First-principles data

Q: What does r2SCAN on r2SCAN+rVV10 geometries give for one triplet O2 molecule in GeO₂ (amorphous) (at one cell's bottleneck, in a ring of 11 Ge and 11 O atoms, centred 1.84 Å from the nearest atom of the undisturbed glass, closest contact O to O 2.43 Å) (remark: not checked against measurements; a learned potential made the glass; the search can miss sites where the gas takes an electron or reacts; the barrier is only a lower bound for its path)?
A: The barrier to permeation (highest point of the easiest path through the glass, relative to the free gas) is 1.28 eV and the barrier to diffusion (highest point of the easiest path through the glass, relative to the lowest site) is 1.33 eV.

Q: What does HSE06 ΔSCF give for a Ga atom (bonded to 1 H at 1.89 Å and 3 As at 2.40 to 2.41 Å; bonded to the added H; 6.7 Å into the Al0.25Ga0.75As from the interface) at interstitial H (charge +1; 5.6 Å into the Al0.25Ga0.75As from the interface) in a stack of epitaxial Al₀.₂₅Ga₀.₇₅As constrained to the in-plane lattice of its GaAs(001) substrate (remark: atoms' shifts narrowly missed their lab check; one small model of the interface; the alloy is an ordered stand-in; includes this model's interface dipole)?
A: The core-level Ga 2p binding-energy shift (relative to the mean line inside the GaAs without the defect) is 0.85 eV.

Task: estimate the RPBE//rev-vdW-DF2 result for the reaction CH3C(O)CHCCCH* + O* → CH2C(O)CHCCCH* + OH* on Rh(100).
Answer: activation barrier from the separately adsorbed reactants 0.97 eV

Q: What does r2SCAN+rVV10 give for an O atom (in CHO2; bonded to C, and to Y of the surface) of reacted HCOOH (split into CHO2 (on Y) and H (on O)) on (111) facet of Y₂O₃ in the bixbyite structure, hydroxylated to 3.1 bridging OH per nm² (coverage 0.52 per nm²) (remark: other products may be lower)?
A: The bond length O-C is 1.25 Å, the bond length O-Y (to the surface) is 2.40 Å and the height above the adsorbate-free surface's top heavy atom is 0.8 Å.

Task: estimate the RPBE ΔSCF on r2SCAN+rVV10 geometries result for an F atom (in FS; bonded to S) of reacted SF6 (split into FS (on Ta) and 5 × F (on Ta)) on clean Ta(110) surface (coverage 0.81 per nm²) (remark: not checked against measurements; other products may be lower).
Answer: core-level F 1s binding-energy shift (relative to F bonded to S in gaseous SF6, after adding the adsorbate-free surface's work function) -6.41 eV

Q: What does r2SCAN+rVV10 give for a surface In atom (bonded to 3 P, and to O of the adsorbate; 2.5 Å below the adsorbate-free surface's top heavy atom) beside intact adsorbed O2 on pristine InP(110) (coverage 0.68 per nm²) (remark: a bond of the surface opens)?
A: The shortest bond length In-P is 2.51 Å, the longest bond length In-P is 2.54 Å and the bond length In-O (to the adsorbate) is 2.14 Å.

Task: estimate the harmonic transition-state theory on r2SCAN+rVV10//rev-vdW-DF2 result for the reaction TiO(CH3CH(CH3)O)3* → TiO(CH3CH(CH3)O)2* + CH3CH(CH3)O* on N/Ti-terminated TiN(100) (remark: the same calculation in rev-vdW-DF2 missed its lab check on barriers).
Answer: log10 of the forward rate constant in s⁻¹ (200 °C) -3.4, log10 of the forward rate constant in s⁻¹ (300 °C) -0.5, log10 of the forward rate constant in s⁻¹ (400 °C) 1.5 and log10 of the backward rate constant in s⁻¹ (300 °C, per site at unit coverages) 7.1

Q: What does r2SCAN+rVV10 give for a wurtzite Al₀.₆₇Sc₀.₃₃N(0001) capacitor with short-circuited Mo(110) electrodes (8 cation planes thick, ordered alloy with zigzag chains of the rarer cation, bcc Mo strained to fit the film, abrupt single-domain model, with 1/3 H added for each outermost cation at its top interface, polarized away from the top interface, planes counted from the interface that the polarization points away from) (remark: not checked against measurements)?
A: The mean cation Bader charge in cation plane 1 is 2.19 e, the mean cation Bader charge in cation plane 2 is 2.22 e, the mean cation Bader charge in cation plane 3 is 2.23 e, the mean cation Bader charge in cation plane 4 is 2.22 e, the mean cation Bader charge in cation plane 5 is 2.22 e and the mean cation Bader charge in cation plane 6 is 2.22 e.

Task: estimate the HSE06 result for an N dangling bond backed by three Ga, with the N replaced by Se, near the Al₂SiO₅/GaN(0001) interface (1.2 Å into the GaN from interface 2, the N face, (000-1), of GaN against Al2SiO5) (remark: one site in one model; a metastable level; includes a wider rearrangement of the stack; the carrier is trapped on other atoms nearby; this method missed its lab check).
Answer: transition level above valence band of GaN (+1/0) 0.80 eV

Q: What does r2SCAN on r2SCAN+rVV10 geometries give for a surface Si atom (bonded to 3 Si, and to Si of the adsorbate; 1.9 Å below the adsorbate-free surface's top heavy atom) beside reacted SiF2 (turned into ClF2Si (with Cl from the slab, on Si)) on Cl-terminated Si(100)-(2×1) (one Cl per dimer atom) (coverage 0.85 per nm²) (remark: other products may be lower)?
A: The Bader charge of Si (ground state) is 0.15 e and the Bader charge of Si (with the core hole, counting its charge) is -1.48 e.

Task: estimate the harmonic transition-state theory on RPBE//rev-vdW-DF2 result for surface decomposition of AlFI* to AlI* + F* on the Al termination of NiAl(100).
Answer: log10 of the forward rate constant in s⁻¹ (200 °C) 7.8, log10 of the forward rate constant in s⁻¹ (300 °C) 8.6, log10 of the forward rate constant in s⁻¹ (400 °C) 9.1 and log10 of the backward rate constant in s⁻¹ (300 °C, per site at unit coverages) 3.0

Q: What does RPBE//rev-vdW-DF2 give for the reaction Ir(C2H4)2(Cp)* + O* → Ir(cyclo[CCHCHCHCH])(C2H4)2* + OH* on Ir(111) precovered with 5.0 O per nm² (1.61 nm² cell) (remark: a lower path, on which other bonds change too, may exist)?
A: The activation barrier from the separately adsorbed reactants is 0.78 eV.

Q: What does ωB97M-V/SMD//B3LYP-D4 give for the first transition state in aqueous cleavage of the Si-O bond of Si(OSiH₃)₃-OSiH₃ (cluster model of SiO₂) by HF₂⁻ with NH₄⁺ (3 further explicit waters, etchant at 1 mol/L, its parts already together, associative path; at this point: Si-F forms)?
A: The Si-O Wiberg bond order (bond to the leaving group) is 0.69, the intrinsic atomic orbital charge on the central Si is 1.89 e, the intrinsic atomic orbital charge on the leaving O is -0.99 e and the Si-F Wiberg bond order (forming bond) is 0.20.

Q: What does HISS give for a Si–W defect pair (SiHf–WHf) in monoclinic HfO₂ in P2₁/c, monoclinic (net spin 1 μB at charge +1 and 2 μB at charge 0, in a metastable form at charge +1) (remark: such barriers missed their lab check, and real ones can be far lower)?
A: The classical capture barrier from the configuration-coordinate curves (electron capture at charge +1) is 0.83 eV and the Marcus capture barrier (electron capture at charge +1) is 0.83 eV.

Task: estimate the r2SCAN result for vacancy-assisted Be migration in hexagonal WC in P-6m2, hexagonal (on W's site, paired with a vacancy of W) (remark: not checked against measurements; may not be converged with the cell's size; the host rearranges differently round the pair and the lone vacancy).
Answer: solute-vacancy binding energy (positive if they attract) 1.09 eV

Q: What does HSE06 ΔSCF on r2SCAN+rVV10 geometries give for a Mg atom (bonded to 2 C, and to 2 O of the surface) of intact adsorbed MgCp2 on bare anatase TiO2(101) (coverage 0.86 per nm²) (remark: not checked against measurements; partly dissociated, with a bond stretched by over 18%)?
A: The core-level Mg 2p3/2 binding-energy shift (relative to Mg bonded to 10 C in gaseous MgCp2) is -0.84 eV.

Task: estimate the PBE0-D3(BJ)/SMD//B3LYP-D4 result for the aqueous cleavage of the Si-Ge bond of SiH2-Ge on an edge of a ten-atom cage cut from silicon and capped with H, as on a (100) face, with Si elsewhere (a cluster model of SiGe) by HF (3 further explicit waters, etchant at 1 mol/L, associative path) (remark: this method missed its lab check).
Answer: Gibbs energy of the reactant complex relative to the separated reactants (25 °C) 25.2 kJ/mol, Gibbs energy of the first transition state relative to the separated reactants (Si-F forms and H transfer, 25 °C) 76.9 kJ/mol, Gibbs energy of the first intermediate relative to the separated reactants (adduct, 25 °C) 71.7 kJ/mol, Gibbs energy of the second intermediate relative to the separated reactants (with the bond broken and a new group on the center, 25 °C) 80.3 kJ/mol, Gibbs energy of the third transition state relative to the separated reactants (2 H transfers, 25 °C) 80.7 kJ/mol and Gibbs energy of the product complex relative to the separated reactants (25 °C) 4.9 kJ/mol

Q: What does RPBE + transition-state theory with r2SCAN vibrations give for orthorhombic Al₆Re in Cmcm, orthorhombic (0.2 at.% excess Re) (remark: the same calculation in r2SCAN missed its lab check on diffusion in compounds; a lower path may exist)?
A: The Arrhenius activation energy at 300 °C of the net-transport (not tracer) diffusivity of Al (along b) is 1.36 eV, the log10 of the net-transport (not tracer) diffusivity of Al in cm²/s at 100 °C (along b) is -20.9, the log10 of the net-transport (not tracer) diffusivity of Al in cm²/s at 300 °C (along b) is -14.5 and the log10 of the net-transport (not tracer) diffusivity of Al in cm²/s at 400 °C (along b) is -12.8.

Task: estimate the transition-state theory on r2SCAN+rVV10 result for the reaction O-La(iPrCp)2* + H2O → O-La(iPrCp)(OH)* + iPrCpH (co-reactant's ligand exchange; following O-H* + La(iPrCp)3 → O-La(iPrCp)2* + iPrCpH; the grafted La is bonded to one O and two OH of the surface) on hydroxylated hexagonal La₂O₃(0001) at a coverage of 10.0 OH per nm² (1.20 nm² cell) (remark: this method missed its lab check on barriers; the barrier may be largely the molecule's release from another site; the products lie above the transition state).
Answer: log10 of the rate of crossing the barrier in s⁻¹ (from the gas at 1 Torr, per free site, 100 °C) 3.2, log10 of the rate of crossing the barrier in s⁻¹ (from the gas at 1 Torr, per free site, 200 °C) 3.0, log10 of the rate of crossing the barrier in s⁻¹ (from the gas at 1 Torr, per free site, 300 °C) 2.9, log10 of the rate of crossing the barrier in s⁻¹ (from the gas at 1 Torr, per free site, 400 °C) 2.9, log10 of the rate constant of crossing the barrier in s⁻¹ (from the adsorbed state, 100 °C) 3.7 and log10 of the rate constant of crossing the barrier in s⁻¹ (from the adsorbed state, 200 °C) 5.7

Task: estimate the HSE06 result for a W–O defect pair (W_In–Oᵢ) in monoclinic InGaZnO₄ in P2/m, monoclinic (with its cations ordered, on the In site with 6 O neighbours at a mean 2.19 Å, net spin 0 μB at charge +1 and 1 μB at charge 0, in a metastable form at charge +1) (remark: such values missed their lab check).
Answer: relaxation energy (charge +1, from the geometry of charge 0) 0.99 eV, Huang Rhys factor (charge +1, from the geometry of charge 0) 26, effective phonon energy (charge +1, along the +1/0 configuration coordinate) 33 meV, relaxation energy (charge 0, from the geometry of charge +1) 0.99 eV, Huang Rhys factor (charge 0, from the geometry of charge +1) 26 and effective phonon energy (charge 0, along the +1/0 configuration coordinate) 32 meV

Task: estimate the HSE06 result for Ag on Zn's site next to In on Zn's site in wurtzite ZnO in P63mc (charge +1, spin 1/2, about C1 symmetry, nucleus: Zn with 4 O at 1.95 to 1.99 Å, 3.05 Å from the atom with the most spin) (remark: the isotropic part lacks core polarization).
Answer: isotropic ⁶⁷Zn hyperfine coupling a -6.32 MHz and axial ⁶⁷Zn hyperfine coupling b (A∥ = a + 2b) 0.83 MHz

Q: What does HSE06 on r2SCAN geometries give for an O atom (bonded to 3 Ga; 3.04 Å from the defect) at an O vacancy (charge +2; the missing O was bonded to 3 Ga; nearest metals Ga at 2.0 Å, Ga at 2.5 Å, Ga at 3.1 Å, Ga at 3.5 Å and Ga at 3.5 Å) in amorphous GaZnO_x (Ga/Zn = 2/1) (remark: such values missed their lab check; a learned potential made the glass)?
A: The quadrupole coupling C_Q of ¹⁷O is 6.48 MHz.

Q: What does r2SCAN give for vacancy-assisted Os migration in cubic NiSi₂ in Fm-3m, cubic (on Ni's site, paired with a vacancy of Ni) (remark: not checked against measurements)?
A: The solute-vacancy binding energy (positive if they attract) is 0.03 eV.

Task: estimate the HSE06 on r2SCAN geometries result for a Ga atom (bonded to 4 O; 3.64 Å from the defect) at an O vacancy holding two H (charge 0; as two H on metals; the missing O was bonded to 3 Ga; nearest metals Ga at 1.6 Å, Ga at 2.1 Å, Ga at 2.4 Å, In at 3.3 Å and Ga at 3.4 Å) in amorphous In-Ga oxide (In:Ga = 1:1) (remark: such values missed their lab check; a learned potential made the glass; includes a lasting rearrangement of the glass).
Answer: quadrupole coupling C_Q of ⁷¹Ga 17.2 MHz